film of NbC on Si(110) by r2SCAN with HSE06 band edges (remark: this method failed its lab check) → electron Schottky barrier 0.38 eV, hole Schottky barrier 0.74 eV
Pm-3m VIr3(100)/Pm-3m RbAu(100) interface by r2SCAN+rVV10 with HSE06 band edges (remark: this method failed a lab check: a barrier's change between two metals on one substrate) → electron Schottky barrier -0.22 eV, hole Schottky barrier 0.40 eV
film of NbPt2 on BAs(001) by r2SCAN with HSE06 band edges (remark: this method failed its lab check) → electron Schottky barrier 1.40 eV, hole Schottky barrier 0.37 eV
single-layer MoSe2 supported on Tl(10-10) by r2SCAN+rVV10 with HSE06 band edges (remark: this method failed a lab check: a barrier's change between two contacts, against spectra) → electron Schottky barrier 0.398 eV, hole Schottky barrier 1.408 eV
film of WGe2 on H-terminated diamond(111) by r2SCAN with HSE06 band edges (remark: this method failed its lab check) → electron Schottky barrier 4.82 eV, hole Schottky barrier 0.48 eV
Pb(111) on GaPO4(01−12) (berlinite structure) by r2SCAN+rVV10 with HSE06 band edges → electron Schottky barrier 2.42 eV
film of LaSe on 3C-SiC(001) by r2SCAN with HSE06 band edges (remark: this method failed its lab check) → electron Schottky barrier 0.91 eV, hole Schottky barrier 1.31 eV
Ti(0001) bonded to LiTaO3(11−20) by r2SCAN+rVV10 with HSE06 band edges → electron Schottky barrier 1.01 eV
Be0.8Al0.2O1.1/4H-SiC gate stack by r2SCAN with hybrid band edges (remark: a learned potential made the glass; this method failed a lab check: barrier for electrons) → conduction band offset (barrier for electrons) 1.802 eV
ScZn on InGaP2(001) by r2SCAN with HSE06 band edges (remark: this method failed its lab check) → electron Schottky barrier 0.70 eV, hole Schottky barrier 1.04 eV
film of RhSi on Si(111), with Ga segregation by r2SCAN with HSE06 band edges (remark: this method failed its lab check) → electron Schottky barrier 0.68 eV, hole Schottky barrier 0.44 eV
film of ScP on AlGaN2(10-10) by r2SCAN with HSE06 band edges (remark: this method failed its lab check) → electron Schottky barrier 2.25 eV, hole Schottky barrier 1.93 eV
film of Hf2Pd on H-terminated diamond(110) by r2SCAN with HSE06 band edges (remark: this method failed its lab check) → electron Schottky barrier 4.80 eV, hole Schottky barrier 0.49 eV
Pm-3m ErMg(100) on P21/c La2Si2O7(011) by r2SCAN+rVV10 with HSE06 band edges (remark: this method failed a lab check: a barrier's change between two metals on one substrate; 4f levels left out) → electron Schottky barrier 1.68 eV, hole Schottky barrier 5.27 eV
single-layer arsenene supported on TiSe2 by r2SCAN+rVV10 with HSE06 band edges (remark: this method failed a lab check: a barrier's change between two contacts, against spectra) → electron Schottky barrier 1.672 eV, hole Schottky barrier 0.432 eV
film of Ni2Ge on InP(110) by r2SCAN with HSE06 band edges (remark: this method failed a lab check: a barrier's change between two contacts on one III–V crystal; this method failed a lab check: a barrier's change between two nitrides or other such compounds on Si or Ge) → electron Schottky barrier 0.34 eV, hole Schottky barrier 1.00 eV
Fm-3m DyH2(111) on Fd-3m Ge(111) by r2SCAN+rVV10 with HSE06 band edges (remark: this method failed a lab check: a barrier's change between two metals on one substrate; 4f levels left out) → electron Schottky barrier 0.73 eV, hole Schottky barrier -0.06 eV
Ir(001) bonded to ZnO(11−20) by r2SCAN+rVV10 with HSE06 band edges → electron Schottky barrier 0.54 eV [lab value: Ir on ZnO: Schottky barrier for electrons = 0.69 eV ((000-1) face, O-polar, ideality factor 1.58, I-V)]
film of YRh on Ge(111) by r2SCAN with HSE06 band edges (remark: this method failed its lab check) → electron Schottky barrier 0.39 eV, hole Schottky barrier 0.27 eV
P21/m MoTe2(001)/R-3 BaSnF6(11-20) interface by r2SCAN+rVV10 with HSE06 band edges (remark: this method failed a lab check: a barrier's change between two metals on one substrate) → electron Schottky barrier 1.45 eV, hole Schottky barrier 6.30 eV
film of Zr2Ni on InAlAs2(001) by r2SCAN with HSE06 band edges (remark: this method failed its lab check) → electron Schottky barrier 0.47 eV, hole Schottky barrier 0.89 eV
film of Sr5Ge3 on InGaP2(110) by r2SCAN with HSE06 band edges (remark: this method failed its lab check) → electron Schottky barrier 0.47 eV, hole Schottky barrier 1.27 eV
I4/mmm Hf3Te2(001)/F-43m ZnTe(110) interface by r2SCAN+rVV10 with HSE06 band edges (remark: this method failed a lab check: a barrier's change between two metals on one substrate) → electron Schottky barrier 0.77 eV, hole Schottky barrier 1.26 eV
Ta(110) bonded to rutile-type GeO2(101) by r2SCAN+rVV10 with HSE06 band edges → electron Schottky barrier 0.97 eV